| crystal | symmetry | functional | net moment [μB/atom] |
|---|---|---|---|
| Lu$_{4}$Mn$_{4}$B$_{13}$C$_{3}$ | #6 | DFT-r2SCAN | 0.0 |
| Na$_{15}$Mg$_{4}$Al$_{7}$Sn$_{4}$O$_{30}$ | #1 | DFT-r2SCAN | 0.0 |
| Tl$_{7}$MoP$_{8}$O$_{16}$F$_{16}$ | #12 | r2SCAN+rVV10 | 0.0 |
| Na$_{2}$Hf$_{3}$N$_{4}$ | #166 | DFT-PBEsol | 0.0 |
| Tl$_{2}$Pt$_{2}$O$_{7}$ pyrochlore | - | DFT-r2SCAN | 0.0 |
| MoAs2Te2 | P3m1 | optB86b-vdW | 0.0 |
| KZr$_{2}$N$_{3}$ | #139 | DFT-r2SCAN | 0.0 |
| V$_{2}$RuPd | #129 | DFT-r2SCAN | 0.0 |
| Co3Ni2Pt | C2/m | DFT-r2SCAN | 1.2 |
| IrBe$_{2}$Al | #216 | DFT-r2SCAN | 0.0 |
| Hf$_{8}$Ge$_{4}$Si$_{6}$SbTe | #38 | DFT-r2SCAN | 0.0 |
| RbZn$_{2}$VMoO$_{8}$ | #146 | DFT-r2SCAN | 0.0 |
| Sr$_{4}$Zr$_{3}$O$_{10}$ | #61 | DFT-r2SCAN | 0.0 |
| Ac$_{3}$GeTe$_{2}$I | #98 | r2SCAN+rVV10 | 0.0 |
| PdAg$_{7}$ | #225 | DFT-r2SCAN | 0.0 |
| CaTh(AsO4)(PO4) | I-4m2 | DFT-r2SCAN | 0.0 |